When Pd3Bi2Se2 (palladium bismuth selenide) (No. 12) ((010) in-plane biaxial strain of +3%) is calculated with MACE-MPA-0 (machine-learned potential), the total energy per atom referenced to zero strain is 9.067 meV per atom and the mean in-plane stress (negative in compression) is 1.923 GPa. When Li2CuW2O8 (lithium copper tungsten oxide) (No. 2) (+1.5% [100] uniaxial strain) is calculated with PET-OMat-S (machine-learned potential), the total energy per atom referenced to zero strain is 1.019 meV per atom and the uniaxial stress (tension positive) is 1.922 GPa. We ran PET-MAD-S 1.6 (machine-learned potential) on the Ag-Cu-Al compound AgCuAl2 (No. 160) ((11-20) in-plane biaxial strain of +1%) and found that its total energy per atom referenced to zero strain is 1.457 meV per atom and its mean in-plane stress (negative in compression) is 1.567 GPa. We ran PBEsol on ceria (CeO2) (Fm-3m) (+0.5% biaxial strain in the (111) plane) and found that its total energy per atom referenced to zero strain is 0.394 meV per atom and its mean in-plane stress (negative in compression) is 1.233 GPa. We ran PET-OMat-S (machine-learned potential) on MgZnO2 (magnesium zinc oxide) (No. 6) ((010) in-plane biaxial strain of +2%) and found that its total energy per atom referenced to zero strain is 5.688 meV per atom and its mean in-plane stress (negative in compression) is 3.774 GPa. When CdHgSeTe (No. 25) (under +1.8% shear between [001] and [010]) is calculated with SevenNet-0 (machine-learned potential), the total energy per atom referenced to zero strain is 0.453 meV per atom and the shear stress σs is 0.240 GPa. We ran PET-OMAD-S (machine-learned potential) on a nanosheet of molybdenum(IV) selenide (MoSe2) (uniaxially strained in-plane by +2%, normal to a shortest lattice vector) and found that its total energy per atom referenced to zero strain is 3.935 meV per atom and its 2D uniaxial stress σ (positive in tension) is 2.003 N/m. We ran PBEsol on InGa3As4 (indium gallium arsenide) (No. 215) ((001) biaxial strain, ε∥ = +2.4%, ε⊥ = 0) (remark: doubtful) and found that its total energy per atom referenced to zero strain is 11.40 meV per atom. We ran PBEsol on Si3Ge5 (No. 8) ((001) in-plane biaxial strain of +0.5%) and found that its total energy per atom referenced to zero strain is 0.523 meV per atom and its mean in-plane stress (negative in compression) is 0.795 GPa. When the Pt-Au compound PtAu (No. 166) ((0001) in-plane biaxial strain of +0.8%) is calculated with EAM (force field), the total energy per atom referenced to zero strain is 1.739 meV per atom and the mean in-plane stress (negative in compression) is 2.014 GPa. We ran SevenNet-l3i5 (machine-learned potential) on Cd6Te5Se (P31m) (+2.4% biaxial strain in the (0001) plane, other dimensions held) and found that its total energy per atom referenced to zero strain is 10.09 meV per atom and its mean in-plane stress (negative in compression) is 1.807 GPa. When BaK2S2 (barium potassium sulfide) (No. 164) (+1% [11-20] uniaxial strain, lateral dimensions fixed) is calculated with PBEsol, the total energy per atom referenced to zero strain is 0.245 meV per atom and the uniaxial stress (tension positive) is 0.485 GPa. We ran SevenNet-0 (machine-learned potential) on CuCo2O2S2 (No. 74) (+1% [001] uniaxial strain, lateral dimensions fixed) (remark: doubtful: it relaxed to a cell whose proportions differ from the given one's by over 8%) and found that its total energy per atom referenced to zero strain is 0.556 meV per atom and its uniaxial stress (tension positive) is 1.478 GPa. We ran MACE-MPA-0 (machine-learned potential) on Ti2TaVS8 (Cmm2) (+0.5% biaxial strain in the (100) plane) and found that its total energy per atom referenced to zero strain is 0.510 meV per atom and its mean in-plane stress (negative in compression) is 0.827 GPa. We ran PET-OMat-S (machine-learned potential) on Mo3Mn3IrPt (Pm) (+4.5% biaxial strain in the (001) plane) and found that its total energy per atom referenced to zero strain is 45.12 meV per atom and its mean in-plane stress (negative in compression) is 10.86 GPa. When SnSiGe2 (No. 157) ((0001) biaxial strain, ε∥ = +3%, ε⊥ = 0) is calculated with PET-OMat-S (machine-learned potential), the total energy per atom referenced to zero strain is 18.63 meV per atom and the mean in-plane stress (negative in compression) is 3.596 GPa. When titanium monosilicide (TiSi) (No. 65) (under +2.25% shear between [010] and [001]) is calculated with PET-OMAD-S (machine-learned potential), the total energy per atom referenced to zero strain is 0.704 meV per atom and the shear stress σs is 0.680 GPa. When Ba2ZrPbO6 (barium zirconium lead oxide) (No. 123) ((110) biaxial strain, ε∥ = +1%, ε⊥ = 0) is calculated with PET-OMat-S (machine-learned potential), the total energy per atom referenced to zero strain is 2.842 meV per atom and the mean in-plane stress (negative in compression) is 2.821 GPa. When Cu2InGaO4 (copper indium gallium oxide) (No. 10) (-3% [100] uniaxial strain, lateral dimensions fixed) is calculated with revPBE+D3(BJ), the total energy per atom referenced to zero strain is 7.411 meV per atom and the uniaxial stress (tension positive) is -6.433 GPa. We ran PBE+D3(BJ) on WCrS2Se2 (No. 156) ((0001) in-plane biaxial strain of -3%) and found that its total energy per atom referenced to zero strain is 27.57 meV per atom and its mean in-plane stress (negative in compression) is -8.518 GPa. We ran Stillinger-Weber (force field) on HgZnS2 (mercury zinc sulfide) (No. 156) ((0001) in-plane biaxial strain of -1.6%) and found that its total energy per atom referenced to zero strain is 4.782 meV per atom and its mean in-plane stress (negative in compression) is -2.102 GPa. We ran LDA on In3SbP2 (I-4m2) (-1.5% biaxial strain in the (110) plane, other dimensions held) (remark: doubtful: it includes the strain energy of another functional's geometry) and found that its total energy per atom referenced to zero strain is -16.43 meV per atom. We ran PET-OMAD-S (machine-learned potential) on hexagonal Mg2Ni ((10-10) in-plane biaxial strain of -2.4%) and found that its total energy per atom referenced to zero strain is 8.318 meV per atom and its mean in-plane stress (negative in compression) is -3.460 GPa. When tetragonal copper cadmium germanium selenide ((001) in-plane biaxial strain of -1.2%) is calculated with LDA, the total energy per atom referenced to zero strain is 1.586 meV per atom and the mean in-plane stress (negative in compression) is -0.957 GPa.